{"compound": "chlorinated α-Al2O3(0001), with 5.1 terminal Cl and 5.1 bridging OH per nm²", "system": "reaction O-H* + ZrCp(NMe2)3 → O-Zr(C5H5)(NMe2)2* + HNMe2 (first ligand exchange), surface cell area 1.37 nm²", "method": "RPBE//r2SCAN+rVV10", "remark": "not checked against measurements", "reaction energy to the adsorbed product state, referenced to the separated reactants, before desorption [eV]": 4.20}
{"compound": "reaction H2* → 2 H* on Co/Si-terminated CoSi(100) precovered with 13.7 Si per nm²", "system": "1.17 nm² surface supercell", "method": "rev-vdW-DF2", "remark": "not checked against measurements", "ΔE_rxn (species adsorbed separately) [eV]": -0.92}